PBEsol+SOC predicts that a neutral magnesium-on-tin antisite (MgSn) in In2 Mg1 O6 Sn1 (R3, No. 146) (40-atom cell) has a total magnetization of the cell of 1.998 Bohr magnetons, a maximum atom-resolved spin moment of 0.222 Bohr magnetons and a magnitude of the largest atomic orbital magnetic moment of 0.002 Bohr magnetons.
r2SCAN predicts that a neutral Zn-on-Se antisite (next to 4 Zn) in Hg2Zn2Se3Te (P-4m2) (32-atom cell) (remark: doubtful: the moment doesn't fit the electron count, so bands are partly filled on this k-mesh) has a total magnetization of the cell of 0.889 Bohr magnetons and a maximum atom-resolved spin moment of 0.116 Bohr magnetons.
PBEsol+SOC gives Pb substituting for Al in zinc-blende AlAs (F-43m) (1 in 27) (remark: doubtful) a total magnetization of the cell of 0.237 Bohr magnetons and a maximum atom-resolved spin moment of 0.028 Bohr magnetons.
r²SCAN+rVV10 gives W substituting for V in LaVO4 (P21/c) (1 in 4) a total magnetization of the cell of 1 Bohr magnetons and a maximum atom-resolved spin moment of 0.698 Bohr magnetons.
WC predicts that a substitutional bromine impurity at the oxygen site (BrO) in rocksalt strontium oxide (Fm-3m, No. 225) (1 in 16) (remark: doubtful) has a total magnetization of the cell of 0.008 Bohr magnetons and a maximum atom-resolved spin moment of 0.000 Bohr magnetons.
PBEsol predicts that a substitutional lead impurity at the aluminum site (PbAl) in Al1 Cu1 S4 Zn2 (I-42m, No. 121) (1 in 5) has a total magnetization of the cell of 0.926 Bohr magnetons and a maximum atom-resolved spin moment of 0.110 Bohr magnetons.
r2SCAN predicts that the neutral aluminum vacancy (VAl) (site 4 of 6) in Al11 Co1 (P-3m1, No. 164) (48-atom cell) (remark: doubtful) has a total magnetization of the cell of 3.653 Bohr magnetons.
AM05 predicts that In substituting for Hg in Mg2Cd3HgTe6 (P3m1) (1 in 4) (remark: doubtful) has a total magnetization of the cell of 0.028 Bohr magnetons and a maximum atom-resolved spin moment of 0.005 Bohr magnetons.
r²SCAN+D3(BJ) predicts that the neutral selenium vacancy (VSe) (site 3 of 4) in Hf3 Pt1 Se8 (C2/m, No. 12) (36-atom cell) (remark: doubtful) has a total magnetization of the cell of 0.222 Bohr magnetons and a maximum atom-resolved spin moment of 0.085 Bohr magnetons.
LDA predicts that the neutral antimony vacancy (VSb) in Cs2 Sb2 Ti1 (Ibam, No. 72) (30-atom cell) has a total magnetization of the cell of 2.999 Bohr magnetons and a maximum atom-resolved spin moment of 1.444 Bohr magnetons.
PBEsol predicts that V substituting for Ge in CaGeO3 perovskite (Pnma) (1 in 8) has a total magnetization of the cell of 1 Bohr magnetons and a maximum atom-resolved spin moment of 0.783 Bohr magnetons.
PBEsol gives a substitutional arsenic impurity at the oxygen site (As_O) (1-fold site) in alpha-vanadium(V) oxide (1 in 20) a total magnetization of the cell of 5 Bohr magnetons and a maximum atom-resolved spin moment of 0.890 Bohr magnetons.
LDA predicts that a neutral Br vacancy (site 2 of 3) in MoBr4 (C2/m) (30-atom cell) (remark: doubtful: the moment doesn't fit the electron count, so bands are partly filled on this k-mesh) has a total magnetization of the cell of 2.256 Bohr magnetons and a maximum atom-resolved spin moment of 0.386 Bohr magnetons.
r2SCAN predicts that a substitutional tin impurity at the phosphorus site (SnP) (4-fold site) in LiP (lithium monophosphide) (P2_1/c, No. 14) (1 in 32) has a total magnetization of the cell of 1 Bohr magnetons and a maximum atom-resolved spin moment of 0.163 Bohr magnetons.
r2SCAN predicts that a neutral P vacancy (site 4 of 4) in In2GaBP4 (Pm) (32-atom cell) (remark: doubtful: the moment doesn't fit the electron count, so bands are partly filled on this k-mesh) has a total magnetization of the cell of 0.833 Bohr magnetons and a maximum atom-resolved spin moment of 0.126 Bohr magnetons.
r2SCAN gives a substitutional iodine impurity at the sulfur site (IS) in a sheet of F1 Ga1 S1 (1 in 12) (remark: doubtful) a total magnetization of the cell of 0.498 Bohr magnetons and a maximum atom-resolved spin moment of 0.012 Bohr magnetons.
PBEsol gives Pb substituting for Sb (site 2 of 2) in a sheet of InSbSe (1 in 12) a total magnetization of the cell of 1 Bohr magnetons and a maximum atom-resolved spin moment of 0.106 Bohr magnetons.
PBEsol gives a substitutional tin impurity at the antimony site (SnSb) in Ag1 Fr5 Sb2 (R-3m, No. 166) (1 in 8) (remark: doubtful: the moment doesn't fit the electron count, so bands are partly filled on this k-mesh) a total magnetization of the cell of 0.502 Bohr magnetons and a maximum atom-resolved spin moment of 0.114 Bohr magnetons.
PBEsol predicts that a substitutional iron impurity at the rhodium site (FeRh) in Ni1 Pd1 Rh1 Zr1 (Pmmm, No. 47) (1 in 8) (remark: doubtful) has a total magnetization of the cell of 4.542 Bohr magnetons.
LDA predicts that a substitutional tellurium impurity at the iodine site (TeI) in BiSeI (bismuth selenoiodide) (Pnma, No. 62) (1 in 8) has a total magnetization of the cell of 1 Bohr magnetons and a maximum atom-resolved spin moment of 0.745 Bohr magnetons.
PBEsol predicts that C substituting for N (site 1 of 4) in Ba2TaN3 (C2/c) (1 in 12) has a total magnetization of the cell of 1 Bohr magnetons and a maximum atom-resolved spin moment of 0.306 Bohr magnetons.
HSE06 predicts that a substitutional mercury impurity at the gallium site (HgGa) (next to 1 As and 3 P) in As1 Ga3 P2 (P6_3mc, No. 186) (1 in 24) (remark: doubtful) has a total magnetization of the cell of 0.000 Bohr magnetons and a maximum atom-resolved spin moment of 0.000 Bohr magnetons.
HISS gives a substitutional calcium impurity at the lanthanum site (CaLa) in La2Sn2O7 (lanthanum stannate) (Fd-3m, No. 227) (1 in 8) (remark: doubtful) a total magnetization of the cell of 1 Bohr magnetons.
r2SCAN gives Fe substituting for In in CuAu-ordered CuInS2 (P-4m2) (1 in 8) a total magnetization of the cell of 5 Bohr magnetons and a maximum atom-resolved spin moment of 3.612 Bohr magnetons.
PBEsol predicts that niobium at a substitutional site (NbSi) in Si (silicon) (1 in 32) has a total magnetization of the cell of 0.993 Bohr magnetons and a maximum atom-resolved spin moment of 0.562 Bohr magnetons.
r²SCAN+rVV10 predicts that the neutral cobalt vacancy (VCo) in Co1 Cu1 Ni1 O4 (Imma, No. 74) (28-atom cell) (remark: doubtful) has a total magnetization of the cell of 3 Bohr magnetons.
r2SCAN predicts that a substitutional lead impurity at the lanthanum site (PbLa) in rhombohedral perovskite LAO (1 in 8) has a total magnetization of the cell of 0.999 Bohr magnetons and a maximum atom-resolved spin moment of 0.198 Bohr magnetons.
optPBE-vdW predicts that a substitutional iron impurity at the silicon site (FeSi) in high-pressure clinoenstatite (magnesium metasilicate) (C2/c, No. 15) (12.5% Fe) has a total magnetization of the cell of 3.999 Bohr magnetons and a maximum atom-resolved spin moment of 3.028 Bohr magnetons.
SOGGA11 gives a substitutional gold impurity at the cobalt site (AuCo) (next to 6 Co and 6 Ru) in Co2 Ir1 Ru2 (R3m, No. 160) (25% Au) (remark: doubtful) a total magnetization of the cell of 2.687 Bohr magnetons.
GAM predicts that a neutral Ga vacancy in a sheet of GaAlSe3 (30-atom cell) has a total magnetization of the cell of 1 Bohr magnetons and a maximum atom-resolved spin moment of 0.234 Bohr magnetons.
HSE06 gives a neutral hydrogen interstitial defect (H_i) in Fe1 Pd9 Sn2 (P4/mmm, No. 123) (24-atom cell) a total magnetization of the cell of 8.863 Bohr magnetons and a maximum atom-resolved spin moment of 3.878 Bohr magnetons.
PBEsol predicts that a neutral Sb vacancy in Sr2AlSbO6 (Fm-3m) (40-atom cell) (remark: doubtful: the moment doesn't fit the electron count, so bands are partly filled on this k-mesh) has a total magnetization of the cell of 4.606 Bohr magnetons and a maximum atom-resolved spin moment of 0.427 Bohr magnetons.